With DFT (r2SCAN), we obtain for Be4ZnTe5 [I-4m2] a mean atomic volume of 23.8 Å3/atom.
Calculations on rhombohedral niobium gallium carbide Nb4GaC2 [R-3m, no. 166] with PET-MAD-S 1.6 (machine-learned potential) yield a mean atomic volume of 14.4 Å3/atom.
Calculations on cubic palladium antimonide Pd3Sb [Pm-3m, no. 221] with MS-PBEl yield a mean atomic volume of 16.0 Å3/atom.
With MACE-MPA-0 (machine-learned potential), we obtain for monoclinic RbSeO2F [P21/m, no. 11] a mean atomic volume of 22.7 Å3/atom.
With rev-vdW-DF2, we obtain for monoclinic bismuth sulfide BiS2 [C2/m, no. 12] a mean atomic volume of 26.6 Å3/atom.
Calculations on tetragonal intermetallic Ti4CoCu8Al3 [P4/mmm, no. 123] (at 4 gigapascals) with hybrid DFT (HSE06) (remark: doubtful: the cell isn't fully relaxed) yield a mean atomic volume of 13.3 Å3/atom.
With DFT-PBEsol, we obtain for trigonal lead tin selenide PbSn2Se3 [P-3m1, no. 164] a mean atomic volume of 27.0 Å3/atom.
Calculations on rhombohedral NaAg2PCl6 [R3, no. 146] with r2SCAN+D3(BJ) (remark: doubtful) yield a mean atomic volume of 28.2 Å3/atom.
Calculations on cubic intermetallic IrAl7 [Fm-3m, no. 225] with SevenNet-0 (machine-learned potential) yield a mean atomic volume of 15.4 Å3/atom.
With DFT-PBEsol, we obtain for rhombohedral K2LiMoO3F3 [R3, no. 146] a mean atomic volume of 15.0 Å3/atom.
With MACE-MPA-0 (machine-learned potential), we obtain for rhombohedral calcium strontium uranium oxide Ca2SrUO6 [R-3, no. 148] a mean atomic volume of 16.2 Å3/atom.
Calculations on rhombohedral calcium indium barium chloride CaIn2BaCl6 [R3, no. 146] with DFT-PBEsol yield a mean atomic volume of 32.5 Å3/atom.